At the r2SCAN meta-GGA level, BaThTa4Si4C2 (P4/mmm) shows a theoretical Eg of 0.00 eV.

According to HSE06+D3, Ba2AsF (Pnma) has a theoretical Eg of 1.53 eV.

According to HSE06 hybrid DFT, NaInS2 (R-3m) has a theoretical Eg of 2.81 eV. When NaInS2 (R-3m) is measured, the band gap is 2.3 eV.

At the G0W0 with spin-orbit coupling level, CdBeO2 (I-42d) shows a theoretical Eg of 3.38 eV.

At the HSE06 hybrid DFT level, Ca4Ti3O10 (Pmc2_1) shows a theoretical Eg of 4.03 eV.

At the r²SCAN+rVV10 level, Sc4Zr9S24 (Cm) shows a theoretical Eg of 1.03 eV.

At the HSE06 hybrid DFT level, gadolinium(III) oxide (R-3m) shows a theoretical Eg of 5.11 eV. In experiments on Gd2O3 (Ia-3), the band gap is 5.3 eV (approximate).

At the HSEsol level, zinc-blende cadmium(II) selenide shows a theoretical Eg of 1.41 eV. Measurements on it find a band gap of 1.68 eV (zincblende, 298 K).